Computed values

compound, system, functional, remark, log10 of the ratio of the uptake rate on W(110) to that on SiO2 at 150 °C, log10 of the ratio of the uptake rate on W(110) to that on SiO2 at 250 °C, log10 of the ratio of the uptake rate on W(110) to that on SiO2 at 350 °C
"pair of bare W(110) and, as its reference, amorphous SiO2 with 4.1 OH/nm²", "initial uptake of (cyclopentadienyl)tris(dimethylamido)hafnium after the inhibitor N,N-dimethylaniline (100 Pa; a layer with a one-molecule gap in each cell wherever it stays), precursor at 10 Pa", transition-state theory on rev-vdW-DF2//r2SCAN+rVV10 (no better than guessing on published processes), "this method missed its lab check on sticking probabilities; first steps on ideal surfaces, not a film's selectivity; one patch of a glass that a learned potential made; the slab has a lower form; this approach missed its lab check on selectivity", 0.0, 0.0, -0.4